First-principles data

underdense amorphous InGaZnO4 of density 4.75 g/cm³, Zn atom (with a share of the trapped electrons; neighbours O at 2.00, 2.00 and 2.40 Å; nearest metal In at 2.61 Å; 3.88 Å from the defect) at interstitial H (charge -1; as a hydroxyl; nearest metals Zn at 2.3 Å, Ga at 2.3 Å, In at 2.6 Å, In at 2.8 Å and In at 2.8 Å) by LAK on r2SCAN geometries (remark: such values missed their lab check; a learned potential made the glass; it may ionize in a larger cell; metals trap two of the electrons, and in HSE06 such forms are almost never as stable as charge +1; includes a lasting rearrangement of the glass) -> ⁶⁷Zn quadrupole coupling constant (C_Q) 29.9 MHz, asymmetry parameter η of the electric field gradient tensor 0.47